| Crystal | Symmetry | System | Theory | Remark | Result |
|---|---|---|---|---|---|
| tetra-auricupride (AuCu) | - | substitutional Sb on the Au site, substituted fraction x = 1/16 | PBEsol+D3 | - | average DOS within approximately ±0.4 eV of the Fermi level 0.268 states/eV per atom |
| K2P3 | Fddd, #70 | substitutional Sr on the K site (8-fold site), substituted fraction x = 1/16 | PBEsol | doubtful | total magnetic moment per cell 0.322 μB; largest local spin magnetic moment μ_spin 0.015 μB |
| CaAl2O4 | P21/m, #11 | substitutional H on the O site (site 3 of 4), H doping level: 12.5% | HSE06 | doubtful | calculated gap between the highest occupied and lowest unoccupied levels 0.420 eV |
| ordered AuBr0.5I0.5 | Cmme, #67 | - | DSH | - | calculated largest gap near E_F 2.907 eV; calculated gap between the highest occupied and lowest unoccupied levels 2.907 eV |
| CrNi3Te4 | P-43m, #215 | - | BEEF-vdW | - | average DOS within approximately ±0.4 eV of the Fermi level 0.743 states/eV per atom; near-E_F spin polarization -13.87 %; largest local spin magnetic moment μ_spin 1.308 μB |
| InGa2BAs4(11-20) | R3m, #160 | 7.8 Å slab | PBEsol | - | surface formation energy 0.41 J/m2 |
| Cu2PSe4 | I-42m, #121 | substitutional I on the Se site, substituted fraction x = 1/20 | BEEF-vdW | - | average DOS within approximately ±0.4 eV of the Fermi level 0.636 states/eV per atom |
| Hf3PdNi2Al3 | P-62m | - | HSE06 | - | calculated electronic band gap 0.00 eV |
| TiAuZn2 | Fm-3m, #225 | neutral Au-on-Zn antisite, 32-atom simulation cell | BLYP | - | average DOS within approximately ±0.4 eV of the Fermi level 0.763 states/eV per atom |
| Sc2MnS4 | C2/m, #12 | substitutional Cl on the S site (4-fold site), substituted fraction x = 1/16 | r²SCAN | - | substitution energy E_sub 0.02 eV |
| Ru2Si(010) | Pnma, #62 | 8.0 Å slab | PET-OMat-S (machine-learned potential) | - | surface formation energy 2.21 J/m2 |
| TaCuGe | Pnma, #62 | neutral vacant Ge site, 24-atom simulation cell | LDA | - | average DOS within approximately ±0.4 eV of the Fermi level 0.375 states/eV per atom |
| Hf3ZrS2Se6 | P1, #1 | neutral vacant Hf site (next to 2 S and 4 Se), 36-atom supercell, elemental reference states | LDA | doubtful: it includes the strain energy of another functional's geometry | defect formation energy 7.13 eV |
| In3Ga3SSe5 | Cm, #8 | isolated sheet, 1L | mBEEF | doubtful: it includes the strain energy of another functional's geometry | formation enthalpy -0.57 eV/atom |
| CsK2Br3(010) | Immm, #71 | 3.4 Å slab | HISS | - | calculated smallest direct gap 5.702 eV |
| Zn7S2Se5 | Cm | neutral Se vacancy (site 5 of 5), 42-atom cell | HSE06 | - | calculated largest gap near E_F 2.379 eV; calculated gap between the highest occupied and lowest unoccupied levels 2.379 eV |
| LaTlInBiSe4 | P2/m, #10 | - | HSE06 | - | atomic volume 31.1 A^3/atom |
| Sn3Ge9Si2 | P1, #1 | neutral Si-on-Sn antisite (site 1 of 3), 28-atom simulation cell | HSEsol | - | calculated largest gap near E_F 0.335 eV; calculated gap between the highest occupied and lowest unoccupied levels 0.335 eV |
| orthorhombic CaZrO3 | Pnma, #62 | substitutional Au on the Zr site, substituted fraction x = 1/8 | HSE06 | doubtful: two programs disagree under PBEsol | substitution energy E_sub 12.40 eV |
| pyrochlore Y2Ir2O7 | - | - | PBEsol | - | average DOS within approximately ±0.4 eV of the Fermi level 0.423 states/eV per atom |
| TiRuRhAl | F-43m | Ga substituting for Al, 1 in 8 | r²SCAN | - | lattice parameter a 6.049 angstrom; ⟨d⟩ from the doped site to its 8 NNs 2.629 angstrom; relative change in mean atomic volume 0.036 % |
| Zr5Pb3 | P63/mcm, #193 | - | r²SCAN | - | average DOS within approximately ±0.4 eV of the Fermi level 0.643 states/eV per atom |
| Ta3MoS7Se | R3m | neutral Mo-on-Ta antisite (site 2 of 3), 36-atom cell, from the pure elements | rVV10 | - | defect formation energy 0.64 eV |
| Ag6ZnGa | P4/mmm, #123 | neutral H interstitial, 32-atom simulation cell | PBEsol | - | average DOS within approximately ±0.4 eV of the Fermi level 0.272 states/eV per atom |
| WMo | P4/nmm | neutral W vacancy (site 1 of 2), 32-atom cell | N12 | - | average DOS within approximately ±0.4 eV of the Fermi level 0.566 states/eV per atom |
| Pt12Ni3Cu | P4/mmm | - | PBEsol | - | formation enthalpy -0.07 eV/atom |
| YSc4Pd5(101) | P4/mmm, #123 | 9.8 Å slab | HSE06 | - | average DOS within approximately ±0.2 eV of the Fermi level 0.491 states/eV per atom |
| HfCu2(11-20) | P6/mmm, #191 | 12.7 Å slab | r²SCAN | - | electron work function 4.31 eV |
| Sc4Rh7Ge6 | Im-3m, #229 | substitutional Nb on the Sc site, substituted fraction x = 1/8 | r2SCAN-L | - | average DOS within approximately ±0.4 eV of the Fermi level 0.446 states/eV per atom |
| CaZnAsH | R-3m | (11-20) surface, 8.2 Å film | r2SCAN+SOC | doubtful: it includes the strain energy of another functional's geometry | surface formation energy 0.71 J/m2 |
| Au5Al | - | film with its surfaces parallel to the (10-10) planes, film thickness ca. 13 Å, Miller–Bravais indices {11-20} in the hexagonal parent, Hg substitution at the outermost Au positions | BLYP | - | average DOS within approximately ±0.2 eV of the Fermi level 0.328 states/eV per atom |
| Ca2Rh4AlSi3 | C222, #21 | substitutional As on the Si site (4-fold site), substituted fraction x = 1/9 | optB88-vdW | doubtful: it includes the strain energy of another functional's geometry | substitution energy E_sub 0.33 eV |